Calculated properties

When RbGeSiH (Pmn21) is calculated with derived from G₀W₀@r2SCAN (with r2SCAN's spin-orbit coupling added), the computed mismatch between 1.7 eV and the gap by G0W0 with spin-orbit coupling is 0.23 eV.
When Cs2GaBiH2 (Imm2) is calculated with derived from G₀W₀@r2SCAN (with r2SCAN's spin-orbit coupling added), the computed mismatch between 1.7 eV and the gap by G0W0 with spin-orbit coupling is 0.30 eV.